DFT results

Formula  Symmetry  Functional  Result
Li3U2PuS6  C2/m  r2SCAN  plasma energy 1.04 eV; Fermi-surface rms average of vF 2.07 ×10⁵ m/s; λ × ρ0 106 ×10⁻¹⁶ Ω m²; lowest Drude plasma frequency 0.62 eV; maximum plasma frequency 1.44 eV; ρλ product along the best axis 62.1 ×10⁻¹⁶ Ω m²
tetragonal P2PuS6  P42/m  r²SCAN+rVV10  effective mass of holes in the a–b plane 3.2 m_0; mh* along c 4.9 m_0
Ga3AlBr6  Cmc21  r²SCAN+rVV10  average QTAIM atomic volume of Ga 25.9 Å³; average QTAIM atomic volume of Al 5.4 Å³; average QTAIM atomic volume of Br 38.9 Å³
tetragonal Ag4Cu3  I4/mmm  r2SCAN  σ_abs/V for a small spherical nanoparticle in water at λ = 400–700 nm 34 μm²/μm³; σ_abs/V for a small spherical nanoparticle in water at λ = 700–1350 nm 0.63 μm²/μm³
orthorhombic Bi3PdSr2  Pmm2  r²SCAN+rVV10  DOS(EF) 0.29 per eV per atom
tetragonal NiPd3  I4/mmm  r2SCAN  net magnetization 0.48 Bohr magnetons per atom
triclinic F10SbTa  P-1  r²SCAN+rVV10 shifted to the HSE06 gap  optical absorption edge at 1 μm⁻¹ (direct transitions only) 7.63 eV; calculated absorption onset energy minus bandgap 0.20 eV; optical absorption edge at 10 μm⁻¹ (direct transitions only) 8.01 eV; α_dir(589 nm) 0.00 per μm; limiting efficiency of a 0.5-micrometre-thick solar cell based on the direct absorption spectrum 0.0 %
AgSeS5  P-1  r²SCAN+rVV10  average QTAIM atomic volume of Ag 20.2 Å³; average QTAIM atomic volume of Se 26.6 Å³; average QTAIM atomic volume of S 25.6 Å³